Simulation summary

Q: What does TASK give for a near-interface Si_C defect in SiO₂/4H-SiC(11̄00) (at a depth of 0.7 Å in the 4H-SiC from interface 1, site bound to 4 Si) (remark: one site in one model; includes a wider rearrangement of the stack; the same calculation in HSE06 missed its lab check)?
A: The effective Hubbard correlation energy U of the defect at charge +3 is 0.11 eV and the effective Hubbard correlation energy U of the defect at charge +2 is 0.91 eV.